Computed values

non-crystalline Si–Al–O–N (30.3 at.% Si, 11.2 at.% Al, 20.5 at.% O and 38 at.% N); r²SCAN+rVV10 (remark: a learned potential made the glass); density: 2.962 g/cm³; E-modulus: 201 GPa; cation coordination number (mean): 4.08; mean bond length: 1.750 angstrom; formation energy: -1.74 eV per atom
amorphous B54Si46 oxide; r²SCAN+rVV10 (remark: a learned potential made the glass); density: 1.969 g/cm³; E-modulus: 33.3 GPa; cation coordination number (mean): 3.45; mean bond length: 1.501 angstrom; formation energy: -2.74 eV per atom
non-crystalline Y–Ta–O (33.6 at.% Y, 4.6 at.% Ta and 61.8 at.% O); r²SCAN+rVV10 (remark: a learned potential made the glass); density: 5.605 g/cm³; E-modulus: 110 GPa; cation coordination number (mean): 6.25; mean bond length: 2.258 angstrom; formation energy: -3.74 eV per atom
non-crystalline SiTe (atomic ratio Si:Te = 47:53); r²SCAN+rVV10 (remark: a learned potential made the glass); density: 4.151 g/cm³; E-modulus: 27.6 GPa; average coordination number: 2.94; mean bond length: 2.490 angstrom; formation energy: 0.0467 eV per atom
a-NiCoB (atomic ratio Ni:Co:B = 44:34:22); r²SCAN (remark: a learned potential made the glass); density: 8.293 g/cm³; average coordination number: 11.9; mean bond length: 2.384 angstrom; formation energy: -0.00131 eV per atom
non-crystalline Ti–Al–Si–O (25.1 at.% Ti, 6.2 at.% Al, 3.1 at.% Si and 65.6 at.% O); r²SCAN+rVV10 (remark: a learned potential made the glass); density: 3.590 g/cm³; E-modulus: 119 GPa; cation coordination number (mean): 5.21; mean bond length: 1.892 angstrom; formation energy: -3.23 eV per atom
amorphous Si50K29Mg21 oxide; r²SCAN+rVV10 (remark: a learned potential made the glass); density: 2.418 g/cm³; E-modulus: 50.9 GPa; cation coordination number (mean): 4.85; mean bond length: 2.183 angstrom; formation energy: -2.85 eV per atom
non-crystalline Zr–Al–O–N (31.4 at.% Zr, 3.9 at.% Al, 57 at.% O and 7.8 at.% N); r²SCAN+rVV10 (remark: a learned potential made the glass); density: 5.350 g/cm³; E-modulus: 145 GPa; cation coordination number (mean): 6.22; mean bond length: 2.116 angstrom; formation energy: -3.35 eV per atom
non-crystalline GaTe (atomic ratio Ga:Te = 11:89); r²SCAN+rVV10 (remark: a learned potential made the glass); density: 5.612 g/cm³; E-modulus: 20.0 GPa; average coordination number: 2.50; mean bond length: 2.779 angstrom; formation energy: 0.0108 eV per atom
amorphous Ta68Zr22Sc10 oxide; r²SCAN+rVV10 (remark: a learned potential made the glass); density: 6.977 g/cm³; E-modulus: 100 GPa; cation coordination number (mean): 5.86; mean bond length: 2.018 angstrom; formation energy: -3.21 eV per atom
amorphous Al77Si23 oxynitride with 20% N; r²SCAN+rVV10 (remark: a learned potential made the glass); density: 3.035 g/cm³; E-modulus: 160 GPa; cation coordination number (mean): 4.36; mean bond length: 1.798 angstrom; formation energy: -2.73 eV per atom
amorphous Sn77Ge23 oxide; r²SCAN+rVV10 (remark: a learned potential made the glass); density: 6.098 g/cm³; E-modulus: 112 GPa; cation coordination number (mean): 5.63; mean bond length: 2.019 angstrom; formation energy: -1.71 eV per atom
a-CoYB (atomic ratio Co:Y:B = 80:7:13); r²SCAN (remark: a learned potential made the glass); density: 7.978 g/cm³; average coordination number: 11.9; mean bond length: 2.509 angstrom; formation energy: 0.0241 eV per atom
amorphous Zn50In27Sn23 oxide; r²SCAN+rVV10 (remark: a learned potential made the glass); density: 6.378 g/cm³; E-modulus: 107 GPa; cation coordination number (mean): 5.09; mean bond length: 2.065 angstrom; formation energy: -1.68 eV per atom
non-crystalline Si–Sr–Zr–O–N (20 at.% Si, 11.8 at.% Sr, 7.4 at.% Zr, 49.3 at.% O and 11.6 at.% N); r²SCAN+rVV10 (remark: a learned potential made the glass); density: 3.757 g/cm³; E-modulus: 87.8 GPa; cation coordination number (mean): 5.22; mean bond length: 2.143 angstrom; formation energy: -2.85 eV per atom
non-crystalline Hf–Al–La–O (17.2 at.% Hf, 11.7 at.% Al, 7.7 at.% La and 63.4 at.% O); r²SCAN+rVV10 (remark: a learned potential made the glass); density: 7.017 g/cm³; E-modulus: 120 GPa; cation coordination number (mean): 5.92; mean bond length: 2.135 angstrom; formation energy: -3.60 eV per atom
a-NiZrSi (atomic ratio Ni:Zr:Si = 54:19:27); r²SCAN (remark: a learned potential made the glass); density: 7.147 g/cm³; average coordination number: 11.8; mean bond length: 2.637 angstrom; formation energy: -0.550 eV per atom
non-crystalline GeAsSe (atomic ratio Ge:As:Se = 35:30:35); r²SCAN+rVV10 (remark: a learned potential made the glass); density: 4.696 g/cm³; E-modulus: 30.5 GPa; average coordination number: 2.99; mean bond length: 2.450 angstrom; formation energy: -0.0493 eV per atom
amorphous Ge15Se85; r²SCAN+rVV10 (remark: a learned potential made the glass); density: 4.236 g/cm³; E-modulus: 14.0 GPa; average coordination number: 2.30; mean bond length: 2.373 angstrom; formation energy: -0.0452 eV per atom
amorphous Si72Al28 oxynitride with 33% N; a learned potential; density: 2.690 g/cm³; atomic density (N): 80.48 atoms/nm³; mean coordination number (CN) of cations: 4.06
non-crystalline AsSbSe (atomic ratio As:Sb:Se = 30:38:32); r²SCAN+rVV10 (remark: a learned potential made the glass); density: 5.415 g/cm³; E-modulus: 26.9 GPa; average coordination number: 2.81; mean bond length: 2.648 angstrom; formation energy: -0.0212 eV per atom
non-crystalline Ti–Bi–Ta–Al–O (20.9 at.% Ti, 6.2 at.% Bi, 3.8 at.% Ta, 3.4 at.% Al and 65.7 at.% O); r²SCAN+rVV10 (remark: a learned potential made the glass); density: 5.478 g/cm³; E-modulus: 95.1 GPa; cation coordination number (mean): 5.56; mean bond length: 2.013 angstrom; formation energy: -2.95 eV per atom
non-crystalline GeSiTeSe (atomic ratio Ge:Si:Te:Se = 38:20:23.1:18.9); a learned potential; density: 4.469 g/cm³; atomic density (N): 34.67 atoms/nm³; average coordination number: 3.187
a-WZr (atomic ratio W:Zr = 72:28); r²SCAN (remark: a learned potential made the glass); density: 14.37 g/cm³; average coordination number: 12.7; mean bond length: 2.979 angstrom; formation energy: 0.313 eV per atom